AgGa2AsSe2 (space group I-4m2, tetragonal), (100) slab, 8.0 Å film by r2SCAN meta-GGA => IP 4.56 eV
indium lead fluoride (In2PbF4) (space group I4/mmm, tetragonal), 2D sheet, 3 layers by HISS+SOC => IP 4.86 eV